Calculations on a Si dangling bond (backed by three Si, a centre of the Pb family) with added H near the interface of interface between SiO$_{2}$ and Si(001) in model 2 (Si side of interface 1, d = 1.1 Å) with DFT-r2SCAN (remark: one site in one model; a lower structure may be missing; the same calculation in HSE06 missed its lab check) yield a binding energy (positive = bound) relative to interstitial H located 7.0 Å into the Si, with the Fermi level at the Si valence band maximum of 2.05 eV, a hydrogen binding energy relative to its interstitial position 7.0 Å into the silicon (Fermi energy at the centre of the Si band gap, positive if favourable) of 2.43 eV and an E$_{bind}$ w.r.t. interstitial H lying 7.0 Å into the Si (ε$_{F}$ = E$_{CBM}$ of Si, positive if exothermic) of 2.35 eV.